Simulation summary

SevenNet-l3i5 (machine-learned potential) gives the (100) facet of tetragonal ordered ZnS0.8Te0.2 in I-4m2, tetragonal (film thickness 4.0 Å) a surface energy of 0.26 J/m2.

EAM (force field) gives the (111) facet of cubic NiAg3 in Pm-3m, cubic (film thickness 9.0 Å) a surface energy of 1.01 J/m2.

PET-OMat-S (machine-learned potential) predicts that the (110) facet of tetragonal TiNi2AuZn2 in P4mm, tetragonal (film thickness 6.3 Å) has a surface energy of 1.40 J/m2.

SevenNet-0 (machine-learned potential) gives the (110) facet of tetragonal RuCoGaAl in P4mm, tetragonal (film thickness 8.4 Å) a surface energy of 1.92 J/m2.

PBE+D3(BJ) predicts that the (010) surface of InGaS3 in Cm (3.8 Å film) (remark: doubtful: it includes the strain energy of another functional's geometry) has a surface energy of 0.49 J/m2.

r²SCAN predicts that the (001) facet of monoclinic MoCrSi2 in P2_1, monoclinic (film thickness 14.1 Å) has a surface energy of 2.28 J/m2.

r²SCAN+rVV10 gives the (100) surface of TiNiGe2 in Pmn21 (7.7 Å film) (remark: doubtful: it includes the strain energy of another functional's geometry) a surface energy of 1.43 J/m2.

PET-OMat-S (machine-learned potential) predicts that the (100) surface of YCrO3 in Pnma (8.3 Å film) (remark: not the ground state) has a surface energy of 1.49 J/m2.

PET-OMAD-S (machine-learned potential) predicts that the (100) facet of tetragonal RuPb2 in P4_2/mnm, tetragonal (film thickness 6.7 Å) has a surface energy of 0.89 J/m2.

r²SCAN predicts that the (110) facet of rock-salt ZrN in Fm-3m, cubic (film thickness 14.5 Å) has a surface energy of 2.79 J/m2.

DFT-LDA gives the (110) facet of cubic NiH in Fm-3m, cubic (film thickness 6.5 Å) (remark: doubtful: it includes the strain energy of another functional's geometry) a surface energy of 2.17 J/m2.

optB86b-vdW predicts that the (110) facet of cristobalite-like GeSe2 in I-42d, tetragonal (film thickness 10.2 Å) (remark: doubtful: it includes the strain energy of another functional's geometry) has a surface energy of 0.62 J/m2.

r²SCAN predicts that the (010) facet of orthorhombic WSiGe in Pmmn, orthorhombic (film thickness 12.0 Å) (remark: doubtful: it includes the strain energy of another functional's geometry) has a surface energy of 2.07 J/m2.

GGA-PBEsol predicts that the (11-20) facet of NiAs-type ZrTe (film thickness 3.7 Å) has a surface energy of 0.94 J/m2.

DFT-LDA gives the (101) facet of tetragonal NaGaTe2 in I4/mcm, tetragonal (film thickness 15.5 Å) (remark: doubtful: it includes the strain energy of another functional's geometry) a surface energy of 0.47 J/m2.

PET-OMAD-S (machine-learned potential) predicts that the (100) facet of monoclinic ordered TiSi0.5Ge0.5 in C2/m, monoclinic (film thickness 4.3 Å) has a surface energy of 1.13 J/m2.